Simulation summary

compound & space group & system & method & remark & result \\
\hline
hexagonal La2O3 & P-3m1 & Al on La's site, net spin 0 μB at charge 0 and 1 μB at charge -1 & DD-r²SCAN & depends on the cell's size; such values missed their lab check & structural relaxation energy of the q = 0 state from the atomic positions of the q = -1 state 1.09 eV; S (q = 0, from the q = -1 geometry) 33; 1D effective phonon energy ħΩ, charge 0, 0/-1 CCD 28 meV; 1D effective phonon energy ħΩ, charge -1, 0/-1 CCD 27 meV \\
low-density amorphous structure of InGaZnO$_{4}$ at 5.24 grams per cubic centimetre & - & O atom (of a hydroxyl; neighbours Zn at 2.03 Å (which has 4 O), Zn at 2.05 Å (4 O), In at 2.15 Å (5 O); H at 0.969 Å; 0.97 Å from the defect) at an O vacancy holding two H (charge +2; as one H on metal and a hydroxyl; the missing O was bonded to 2 Ga and 1 Zn; nearest metals Ga at 1.8 Å, Zn at 2.0 Å, Ga at 2.7 Å, Zn at 3.1 Å and Zn at 3.6 Å) & r²SCAN ΔSCF & a learned potential made the glass; without the cell's charged background, about 0.2 eV higher per unit of positive charge & O 1s BE shift vs. mean O BE of the defect-free film 1.98 eV \\
the gas-phase reaction Al(CH3CH(CH2)CH3)I2 → Al(CH3CHCH2)I2 + CH3 & - & - & ωB97M-V//PBE0-D3(BJ) & not checked against measurements & enthalpy change for the reaction at 298 K 328.5 kJ mol⁻¹ \\
t-HfO$_{2}$ (001) slab in vacuum (P42/nmc, 6 cation layers) & - & indexed with a = 3.6 Å, b = 3.6 Å, c = 5.2 Å, (1×2) surface cell, unpassivated & r²SCAN+rVV10 & not checked against measurements & polymorph energy of the bulk from which the slab was cut, measured from the monoclinic (P21/c) bulk 127.8 meV per cation \\
H-terminated In$_{0.25}$Ga$_{0.75}$N(000-1) & - & reaction Mg(C5H5)2(g) + H* → MgC5H5* + C5H6(g) (exchange with a surface group; the molecule's C atom bonds to the surface group's H atom, and the rest of the molecule stays on the surface) at a surface N atom, H-covered to 0.75 monolayer, 1.11 nm² periodic surface cell & ωB97M-V//r²SCAN+rVV10 & not checked against measurements; a higher saddle may lie on the way; a lower path may exist; one random arrangement of the alloy & activation barrier relative to the adsorbed state 2.75 eV; transition state energy with respect to the isolated reactants 1.45 eV; activation energy of the reverse reaction starting from the adsorbed products 1.92 eV; overall energy barrier including desorption (largest rise from any state to a later one) 2.75 eV \\
β-Si3N4(0001) with 6.0 OH and 6.0 NH per nm² & - & reaction O-H* + Ru(acac)2(CO)2 → O-Ru(acac)(CO)2* + Hacac (Ru(acac)2(CO)2 = bis(acetylacetonato)dicarbonylruthenium), 1.50 nm² cell & optB88-vdW//r²SCAN+rVV10 & r2SCAN+rVV10 missed its lab check on barriers; the saddle may be that of another motion; the slab has a lower form & activation energy from the adsorbed state 1.13 eV; TS energy relative to separated reactants 0.05 eV \\
SiO2 on Si(001) under 1.5% biaxial tension & - & Si dangling bond (backed by three Si, a centre of the Pb family) near the interface, 0.9 Å from interface 1 on the Si side & HSE06 & one site in one model; one charge is only metastable; this method failed its lab check & vertical charge transition level above the Si VBM (charge +1 → 0) 0.18 eV; reorganization energy in the final charge state, q = +1 → 0 0.29 eV; vertical charge transition level above the Si VBM (charge 0 → +1) -0.24 eV; reorganization energy in the final charge state, q = 0 → +1 0.14 eV; ΔQ (+1/0) 2.4 amu^½ Å \\
SiOCH, modeled as methylated amorphous SiO$_{2}$ with 2.8 Si-CH$_{3}$ and 1.4 OH per nm² & - & reaction O-H* + Ru(EtCp)2 → O-Ru(EtCp)* + EtCpH (Ru(EtCp)2 = bis(ethylcyclopentadienyl)ruthenium) at a full inhibitor layer of (dimethylamino)dimethyl(3,3,3-trifluoropropyl)silane (bound by SiMe2(C2H4CF3)(NMe2) + H* → SiC5H10F3* + C2H7N; 0.7 per nm²), 1.45 nm² supercell & ωB97M-V//r²SCAN+rVV10 & not checked against measurements; an unconfirmed saddle; includes a rearrangement of the surface; one patch of a glass that a learned potential made; the slab may have a lower form & TS energy relative to separated reactants 2.09 eV; activation energy from the adsorbed state 2.91 eV; increase in TS energy caused by the inhibitor, relative to the uninhibited surface, each at its best site 0.65 eV \\